First-principles data

Q: What does rev-vdW-DF2 give for the bond scission of adsorbed BCl3 that gives BCl2* and Cl* on ruthenium (0001) (remark: not checked against measurements)?
A: The reaction energy (each species adsorbed separately) is -0.96 eV.

Task: estimate the r2SCAN+rVV10 result for the reaction Ru(C6H6)(chd) → RuC12H14(H)* (in which its Ru-C bond parts, with what it took from the surface in brackets; Ru(C6H6)(chd) = (benzene)(1,3-cyclohexadiene)ruthenium) on Si(100)-(2×1), with one H on each dimer atom (1.18 nm² cell) (remark: not checked against measurements).
Answer: reaction energy (from the separated reactants to the adsorbed products) -0.51 eV

Task: estimate the ωB97M-V//r2SCAN+rVV10 result for the reaction O-Mo(NtBu)2(NMe2)* → O-Mo(NtBu)(NMe2)(NH)* + Me2C=CH2 (alkene elimination; following O-H* + Mo(NtBu)2(NMe2)2 → O-Mo(NtBu)2(NMe2)* + HNMe2; the grafted Mo is bonded to one O of the surface) on α-cristobalite SiO2(101) with 4.9 single silanols per nm² (1.63 nm² cell) (remark: not checked against measurements).
Answer: reaction energy (to the separated products) 2.14 eV, reaction energy (to the separated products, at the best site found) 1.28 eV, reaction energy (to the adsorbed products, before desorption) 1.57 eV and desorption energy of the gaseous product 0.57 eV

Q: What does RPBE//rev-vdW-DF2 give for the bond-breaking step N2H4* → NH2NH* + hydrogen adatom on rhodium (111) with a preadsorbed NH density of 7.9 nm⁻² (lateral cell area: 1.01 nm²) (remark: not checked against measurements; the layer rearranges into a higher form than its reference, and a lower one may exist)?
A: The reaction energy (each species adsorbed separately) is 1.12 eV.

Q: What does optB88-vdW//r2SCAN+rVV10 give for the reaction HfCp(NMe2)3 → C11H22HfN3* + H* (by C-H scission; HfCp(NMe2)3 = (cyclopentadienyl)tris(dimethylamido)hafnium) at a full inhibitor layer of 1-hexyne (bound by BuCCH → C6H9* + ½ H2; 5.4 per nm²), less one molecule per cell, on clean (110) facet of W (slab cell with a surface area of 1.48 nm²) (remark: not checked against measurements; a product has no bond to the surface, and might desorb)?
A: The reaction energy (from the separated reactants to the adsorbed products) is 0.11 eV.

Q: What does optB88-vdW//r2SCAN+rVV10 give for the reaction pyridine → C5H4N* + H* (by C-H scission, with the H going to the surface's N) on bare TiN(100) (1.16 nm² cell) (remark: not checked against measurements; its electronic state is in doubt)?
A: The reaction energy (from the separated reactants to the adsorbed products) is -0.06 eV.

Task: estimate the rev-vdW-DF2 on r2SCAN+rVV10 geometries result for the reaction Si-H + H2 → Si-H + H2 of one molecule with one Si-H bond in a-SiN:H with 20 at.% H (Si44N62H26 model) (mean value for 3 representative bonds) (remark: the same calculation in r2SCAN+rVV10 missed its lab check on reaction energies; the glass is a bond-switching model; an exchange, so it measures only a rearrangement of the glass).
Answer: reaction energy (from the free gas and the empty glass, with the by-product removed to the gas, negative if favourable) 0.00 eV

Task: estimate the r2SCAN+rVV10//rev-vdW-DF2 result for the elementary step P2* → 2P* on the Mo(110) surface (remark: not checked against measurements).
Answer: reaction energy (each species adsorbed separately) -1.59 eV